BaSi6N8 (Imm2) by r2SCAN meta-GGA → electric field gradient Vzz at Ba 9.82 ×10²¹ V/m², Ba quadrupolar asymmetry parameter ηQ 0.77, Ba quadrupolar coupling constant CQ (absolute value) 56.0 MHz, highest nuclear quadrupole resonance frequency of barium 30.7 MHz